At the HSE06 level, Al on Zr's site next to Ta on Hf's site in HfZrO4 in Pc (an ordered alloy) (remark: some electrons of Al_Zr–Ta_Hf(-3) may be the host's own; some electrons of Al_Zr–Ta_Hf(-4) may be the host's own) shows a transition level above valence band (-3/-4) of 5.24 eV and a transition level below conduction band (-3/-4) of 0.35 eV. According to r²SCAN+rVV10 with HSE06 band edges, a N$_{\mathrm{S}}$ center in orthorhombic MgCd$_{2}$Se$_{2}$S in Cmc2$_{1}$, No. 36 (remark: further charges may be stable) has a transition level above valence band (0/-1) of 0.59 eV and a transition level below conduction band (0/-1) of 1.87 eV. At the r²SCAN with HSE06 band edges level, an O$_{\mathrm{Te}}$ center in B3 BeTe shows a transition level above valence band (0/-2) of 1.45 eV and a transition level below conduction band (0/-2) of 1.24 eV. According to HSE06, interstitial H in BaB2Se4 in Cccm has a transition level above valence band (+1/0) of 1.20 eV, a transition level below conduction band (+1/0) of 1.34 eV, a transition level above valence band (0/-1) of 1.22 eV and a transition level below conduction band (0/-1) of 1.32 eV.